Calculated properties

When the aqueous cleavage of the Si-O bond of Si(OH)2F-OSiH3 (a cluster model of SiO2) by F⁻ (no further explicit waters, etchant at 1 mol/L, associative path) is calculated with r2SCAN-D4/SMD//B3LYP-D4 (remark: this method missed its lab check; with so few waters the separated reactants lie too high, so the etchant seems too reactive), the Gibbs free energy of the reactant complex relative to the separated reactants at 25 °C is -62.3 kJ mol⁻¹, the ΔG_TS1 relative to the sum of the isolated reactants (Si–F bond making, T = 25 °C) is -39.9 kJ mol⁻¹, the ΔGIM relative to the sum of the isolated reactants (adduct intermediate, T = 25 °C) is -87.3 kJ mol⁻¹, the G(TS2) − G(separated reactants) for the Si–O bond-breaking step at 25 °C is -23.1 kJ mol⁻¹ and the product-complex free energy at 25 °C, referenced to the free reactants is -55.1 kJ mol⁻¹.
When Li on Zn's site next to Na on Zn's site in wurtzite ZnO [P63mc] (charge -1, spin 1/2, about C1 symmetry, nucleus: O with 4 Zn at 1.95 to 1.99 Å, 3.0 Å from the atom with the most spin) is calculated with DD-PBE0 on HSE06 geometries, the isotropic hyperfine interaction with the oxygen-17 nucleus is -1.78 MHz, the A_dip(¹⁷O) (A∥ = A_iso + 2A_dip) is -4.80 MHz, the nuclear quadrupole coupling constant of ¹⁷O is -0.44 MHz and the atomic spin population (Voronoi partitioning) is 0.025 electrons.